According to transition-state theory on r2SCAN-D4//PBE0-D3(BJ), the gas-phase reaction SiMe3(NHSiMe3) + NH3 → SiMe3(NH2) + SiMe3(NH2) (remark: not checked against measurements; the barrier from the reactants' complex may be much higher) has a log10 of the rate per molecule in s⁻¹ under 100 Pa of the co-reactant (200 °C) of -15.4, a log10 of the rate per molecule in s⁻¹ under 100 Pa of the co-reactant (300 °C) of -12.4 and a log10 of the rate per molecule in s⁻¹ under 100 Pa of the co-reactant (400 °C) of -10.3.
At the r2SCAN+rVV10 level, polar orthorhombic (Pca21) HfO2 with Yb on 6.25% of the cation sites and compensating vacancies on 1.56% of the O sites (stress-free, one quasi-random Hf30Yb2O63 cell, uniform polarization reversal with the polar and spacer layers swapping roles) (remark: not checked against measurements) shows an energy of the reversed state relative to the start, with the dopants left in place of 14.1 meV per formula unit and a spontaneous polarization (half the charge switched along c) of 50.0 μC/cm².
At the B2GP-PLYP-D3(BJ)//ωB97X-D3(BJ) level, the gas-phase dissociation BEtCl2 → BCl2 + C2H5 (remark: not checked against measurements) shows a bond dissociation energy at 0 K of 4.31 eV.
According to LC-ωPBE-D3(BJ)/SMD//B3LYP-D4, strained SiO$_2$ etching by OH⁻(aq) (ring cluster SiF$_2$O(SiH$_2$O), Si-O bond broken at SiF$_2$-O) (3 extra explicit H2O, [etchant] = 1 M, associative pathway) (remark: this method missed its lab check) has a Gibbs energy of the reactant complex relative to the separated reactants (25 °C) of 38.5 kJ/mol, a Gibbs energy of the intermediate relative to the separated reactants (adduct, 25 °C) of -116.7 kJ/mol, a Gibbs energy of the second transition state relative to the separated reactants (Si-O breaks, 25 °C) of -108.2 kJ/mol and a Gibbs energy of the product complex relative to the separated reactants (25 °C) of -174.0 kJ/mol.
At the RPBE//rev-vdW-DF2 level, the decomposition of surface-bound SiF$_4$ to surface-bound SiF$_3$ and F on Mo(321) with 16.2 coadsorbed Si atoms per nm² (slab area 1.11 × 10⁻¹⁴ cm² per cell) (remark: not checked against measurements; the surface itself rearranges) shows a reaction energy (each species adsorbed separately) of -0.05 eV.
At the LAK ΔSCF on r2SCAN geometries level, an N atom (bonded to 6 Ti at 2.07 to 2.42 Å; 2.2 Å into the electrode from the electrode's outer plane) in a stack of TiN(001)/a-Al$_2$O$_3$/TiN(001) stack with 5.2 extra O atoms per nm² (remark: atoms' shifts narrowly missed their lab check; one small model of the interface; the stack has a lower, rebuilt form) shows a core-level N 1s binding energy (from the Fermi level, calibrated to one measured line) of 396.84 eV and a core-level N 1s binding-energy shift (relative to the mean line inside the electrode) of -0.40 eV.
At the DFT-HSE06 level, oxygen vacancy (V_O) in the vicinity of the Al$_2$O$_3$/Al$_{0.25}$Ga$_{0.75}$N(0001) interface (interface 1, Al$_{0.25}$Ga$_{0.75}$N (0001) (Ga face)/amorphous Al$_2$O$_3$, d = 3.6 Å into the Al$_2$O$_3$, site bonded to 3 Al atoms, Fermi level at the VBM of Al$_{0.25}$Ga$_{0.75}$N, against O$_2$ molecules) (remark: one site in one model; not checked against measurements) shows a formation energy (charge 0) of 6.28 eV.
According to ωB97M-V//PBE0-D3(BJ), the gas-phase reaction SH → S + H (remark: not checked against measurements) has a bond dissociation enthalpy at 298 K of 359.1 kJ/mol, a Gibbs energy of reaction at 298 K and 1 bar of 333 kJ/mol, a Gibbs energy of reaction at 500 K and 1 bar of 315 kJ/mol and a Gibbs energy of reaction at 700 K and 1 bar of 296 kJ/mol.
At the DFT-r2SCAN level, a pair made of interstitial H and B-site C ($\mathrm{H_{i}}$–$\mathrm{C_{B}}$) in h-boron nitride (P6$_3$/mmc) (at the measured lattice, charge 0, C3v symmetry, atom: the defect's H, with 1 C as neighbours) shows a single-atom (Einstein) wavenumber (stiffest axis, with all other atoms held) of 2997 cm-1, a single-atom (Einstein) wavenumber (middle axis, with all other atoms held) of 1346 cm-1 and a single-atom (Einstein) wavenumber (softest axis, with all other atoms held) of 1343 cm-1.
According to r2SCAN+rVV10, antipolar orthorhombic (Pbca) Hf$_{0.5}$Zr$_{0.5}$O$_2$ doped with 3.12 cat.% Zn, charge-compensated by oxygen vacancies on 1.56% of the O sites (cell and ions relaxed to zero stress, single Zr$_{16}$Hf$_{15}$ZnO$_{63}$ SQS cell) has an effective coordination number of Zn of 5.9, a mean bond length of Zn of 2.142 Å, an effective coordination number of Hf of 6.7, a mean bond length of Hf of 2.127 Å, an effective coordination number of Zr of 6.8 and a mean bond length of Zr of 2.148 Å.
According to RPBE//rev-vdW-DF2, the reaction Ti(CH2)Cl3* → TiCl3* + CH2* on Si-terminated C49-TiSi2(021) (axes a < c < b) has an activation barrier from the adsorbed reactant of 0.29 eV.
At the r2SCAN+rVV10 level, H2O adsorbed on a full inhibitor layer of pyrrole (bound by pyrrole + OH* → C4H4N* + H2O; 3.3 per nm²) on a-HfO$_2$ with an OH site density of 6.7 sites/nm² (1.19 nm² of surface per supercell) (remark: one patch of a glass that a learned potential made) shows a shortest distance from the molecule's O to the surface's Hf of 2.38 Å and a net Bader charge of the adsorbed molecule of 0.00 e.
At the r2SCAN+rVV10//rev-vdW-DF2 level, the reaction Mo(N(CH3)2)4* → Mo(CH3NCH2)(N(CH3)2)3* + H* on Si-terminated tetragonal MoSi2(112) precovered with 15.7 Si per nm² (slab area 1.65 × 10⁻¹⁴ cm² per cell) (remark: the same calculation in rev-vdW-DF2 missed its lab check on clean surfaces' barriers; the barrier may be too high, as the path starts above the reactants' lowest state; the layer rearranges into a lower form than its reference; the search may have missed a lower arrangement of the layer; the layer is metastable) shows an energy of the transition state relative to the gas-phase reactant of -1.84 eV.
According to DFT-PBEsol, Cl interstitial at a basal ⟨a⟩ edge dislocation in Ru (elemental ruthenium) (P6$_3$/mmc) (Burgers vector b = 1/3⟨11-20⟩, dislocation line ∥ ⟨1-100⟩, glide plane (0001), defect spacing along the line 9.3 Å) has a distance from Cl to its nearest atom (in the bulk) of 2.1 Å and a Löwdin charge of Cl (in the bulk) of 0.61 e.
According to LAK on r2SCAN geometries, a Ga atom (bonded to 4 O; to 5 O without the defect; 2.53 Å from the defect) at interstitial H (charge +1; as a hydroxyl; nearest metals Zn at 2.4 Å, Ga at 2.5 Å, In at 2.6 Å, In at 2.9 Å and Ga at 3.0 Å) in amorphous In-Ga-Zn oxide (In:Ga:Zn = 3:2:1) (remark: such values missed their lab check; a learned potential made the glass) has a quadrupole coupling C_Q of ⁷¹Ga of -14.4 MHz.
At the DFT-r2SCAN level, polar orthorhombic (Pca21) Hf0.5Zr0.5O2 with La on 6.25% of the cation sites and compensating vacancies on 1.56% of the O sites (clamped to the polar phase's (001) plane at 0% biaxial strain, in its own lowest orientation, one quasi-random Hf15Zr15La2O63 cell) (remark: not checked against measurements) shows a theoretical band gap (counting any defect levels) of 3.98 eV.
At the ωB97X-D3(BJ) level, gaseous Hthd⁻ (doublet, anion of: 2,2,6,6-tetramethyl-3,5-heptanedione (enol)) (remark: more diffuse functions might bind the anion more; the ion is at best metastable) shows a O-H bond length of 1.024 Å.
At the DFT-r2SCAN level, H interstitial in amorphous In-Ga-O (In:Ga = 3:1) (simulation cell of 180 atoms, sample ID 7) (remark: a learned potential made the glass; not checked against measurements; the RPA puts such levels lower in energy) shows a transition level below conduction band (+1/-1, between each charge's most stable site, counting only the hydride at -1) of -1.28 eV.
At the LDA on r2SCAN geometries level, the coherent twin boundary on (10-12) in Mg (P63/mmc) (remark: not checked against measurements) shows a fault energy of 133 mJ/m².
At the DFT-r2SCAN level, H_i in amorphous Ga$_2$O$_3$ (charge -1, H bonded to an O whose Ga neighbours lie at 1.90 and 2.04 Å, next O at 1.53 Å from the H) (remark: a learned potential made the glass; this method's wavenumbers just missed their lab check) shows a harmonic O-H stretch wavenumber of 2955 cm-1, a O-H bond length of 1.000 Å and a Bader charge of H of 0.62 e.
At the r2SCAN+rVV10 level, the reaction SiHCl2* → SiHCl* + Cl* (decomposition of an adsorbed fragment; the group's Cl moves to a surface Si atom that is three or more bonds from its site, and its Si atom bonds to a surface Si atom that is two bonds from its site) at the two atoms of one dimer (Si-SiHCl2 and Si-H) on clean Si(001)-(2×1) apart from the reaction site (slab model with a 2.36 nm² lateral cell) (remark: this method missed its lab check on barriers; a state with two lone dangling bonds may have a lower, spin-polarized form) shows an activation barrier (from the start of the path) of 0.68 eV, a reverse barrier of 1.34 eV and an overall barrier (largest rise from any state to a later one) of 0.68 eV.
At the transition-state theory with Eckart tunneling on PBE0-D3(BJ)//ωB97X-D3(BJ) (ωB97X-V for some structures) level, the gas-phase reaction WCl5 + cyclo[CH2SiH2CH2SiH2] → W(CH2SiH2CH2SiH2Cl)Cl4 (second reactant: a molecular model of a carbosilane ring of two Si; surface modeled: a low-k organosilicate) (remark: not checked against measurements; strong spin-orbit coupling is left out) shows a log10 of the rate constant in cm³ molecule⁻¹ s⁻¹ (100 °C, high-pressure limit) of -24.6, a log10 of the rate constant in cm³ molecule⁻¹ s⁻¹ (200 °C, high-pressure limit) of -22.6, a log10 of the rate constant in cm³ molecule⁻¹ s⁻¹ (300 °C, high-pressure limit) of -21.2 and a log10 of the rate constant in cm³ molecule⁻¹ s⁻¹ (400 °C, high-pressure limit) of -20.2.
According to HSE06 ΔSCF, an O atom (bonded to 3 Al at 1.73 to 1.91 Å; 2.2 Å from the defect's centre; 5.2 Å into the amorphous Al2O3 from the interface) at an O vacancy (charge 0; 4.4 Å into the amorphous Al2O3 from the interface) in a stack of all-amorphous Al$_2$O$_3$-on-SiO$_2$ stack (remark: atoms' shifts narrowly missed their lab check; one small model of the interface; includes a wider rearrangement of the stack; atoms move off their sites) has a core-level O 1s binding-energy shift (relative to the same atom without the defect) of -0.60 eV.
At the optB88-vdW on rev-vdW-DF2 geometries level, an ordered monolayer of the silanetriol C12H28O3Si (O-H* + R-Si(OH)3 → O-Si(OH)2R* + H2O, R = dodecyl) on 4H-SiC(0001), with one OH on each top Si atom (molecules packed at 4.88 per nm², 2 to a cell) (remark: this kind of calculation missed its lab check; on the hexagonally stacked one of this polytype's two terraces; such changes were mostly too negative; the silanes aren't cross-linked) shows a change in work function on coating (the step in the vacuum level, with no band bending) of -0.05 eV.
According to r2SCAN+rVV10, SOCl$_2$ adsorbate on the (101) surface of α-cristobalite SiO$_2$ with a single silanol coverage of 4.9 per nm² (non-dissociative adsorption, θ = 0.61 nm⁻²) has a net Bader charge on the adsorbate of 0.01 e and a vacuum level shift on adsorption of -0.26 eV.
According to transition-state theory with Eckart tunneling on PBE0-D3(BJ)//ωB97X-D3(BJ), the gas-phase oxidative addition Rh(C2H4)2(acac) + H2 → RhH2(C2H4)2(acac) (acac: acetylacetonate) (remark: the same calculation in ωB97M-V missed its lab check on rates; may be far slower at low pressure) has a log10 of the rate constant in cm³ molecule⁻¹ s⁻¹ (100 °C, high-pressure limit) of -21.9, a log10 of the rate constant in cm³ molecule⁻¹ s⁻¹ (200 °C, high-pressure limit) of -19.7, a log10 of the rate constant in cm³ molecule⁻¹ s⁻¹ (300 °C, high-pressure limit) of -18.2 and a log10 of the rate constant in cm³ molecule⁻¹ s⁻¹ (400 °C, high-pressure limit) of -17.2.
At the transition-state theory on r2SCAN+rVV10 level, the etch step (*Ge)2(*GeH)Si(OH) + H2O(g) → (*Ge)2Si(OH)2 + *GeH2 (H2O breaking the Si-Ge dimer bond) on (2×1) Si$_{0.5}$Ge$_{0.5}$(100) with one hydrogen atom chemisorbed on each atom of the surface dimers (1.22 nm² slab cell, reaction at the Si with starting bonds of 1.66 Å to O and 2.39, 2.39 and 2.46 Å to Ge, of which the 2.46 Å one is cleaved) (remark: this method missed its lab check on barriers; one random arrangement of the alloy) shows a log10 of the rate of crossing the barrier in s⁻¹ (from the gas at 1 Torr, per free site, 25 °C) of -10.2, a log10 of the rate of crossing the barrier in s⁻¹ (from the gas at 1 Torr, per free site, 250 °C) of -4.9, a log10 of the rate of crossing the barrier in s⁻¹ (from the gas at 1 Torr, per free site, 600 °C) of -1.9, a log10 of the rate constant of crossing the barrier in s⁻¹ (from the adsorbed state, 25 °C) of -7.3, a log10 of the rate constant of crossing the barrier in s⁻¹ (from the adsorbed state, 250 °C) of 0.9 and a log10 of the rate constant of crossing the barrier in s⁻¹ (from the adsorbed state, 600 °C) of 5.3.
At the ωB97M(2)//ωB97M-V level, the gas-phase reaction TiH4 + H2S → TiH3(SH) + H2 (remark: not checked against measurements; the reactants first form a complex; a lower saddle may have been missed; the barrier from the reactants' complex may be much higher) shows an activation enthalpy at 298 K (one step, from separated reactants) of -35.1 kJ/mol.
According to DFT-PBEsol, In and Gd co-doped wurtzite AlN (12.5% and 12.5% of cation sites, respectively) (zero stress, single Al$_{36}$In$_6$Gd$_6$N$_{48}$ SQS, monodomain state) (remark: not checked against measurements) has an elastic constant C11 of 289 GPa, an elastic constant C12 of 127 GPa, an elastic constant C13 of 111 GPa, an elastic constant C33 of 276 GPa and an elastic constant C44 of 81 GPa.
According to DFT-r2SCAN, an In atom (neighbours O at 2.02, 2.06, 2.07 and 2.11 Å; nearest metal Ga at 3.13 Å; 2.48 Å from the defect) at an O vacancy (charge +2; the missing O was bonded to 1 In and 2 Ga; nearest metals In at 2.5 Å, Ga at 2.6 Å, Ga at 2.8 Å, Zn at 3.3 Å and Zn at 3.3 Å) in amorphous InGaZnO4 of low density (4.75 g/cm³) (remark: such values missed their lab check, which had only other elements; a learned potential made the glass) has a quadrupole coupling C_Q of ¹¹⁵In of 341 MHz and a field-gradient asymmetry η of 0.57.
At the r2SCAN+rVV10 level, vacancy-compensated Gd-doped Pca2₁ Hf$_{0.5}$Zr$_{0.5}$O$_2$, Gd on 6.25% of cation sites and vacancies on 1.56% of O sites ((001) film with ε$_{xx}$ = ε$_{yy}$ = -2% in the film plane, one Hf$_{15}$Zr$_{15}$Gd$_2$O$_{63}$ SQS supercell, all polar units switched together via the tetragonal phase) shows a mean travel of the anions relative to the cations of 0.557 Å and an effective charge of an anion over its travel of -2.03 e.
According to RPBE, Ta on Co's site in Co (Fm-3m) (remark: this method missed its lab check) has a relaxation volume of 6.0 Å³, a slope of the formation energy with tensile biaxial strain in the (111) plane of -103 meV/% and a slope of the formation energy with tensile strain under uniaxial stress along [100] of -19 meV/%.